DFT results

Formula	Space group	Method	Result
Mg6PdBi3	P21/m	r2SCAN+rVV10	mean Bader charge on magnesium atoms 1.44 e; mean Bader charge on palladium atoms -4.03 e; mean Bader charge on bismuth atoms -1.53 e
Pd2RuSe2	Ibam	r²SCAN	ρλ product along the least favorable axis 44.1 ×10⁻¹⁶ Ω m²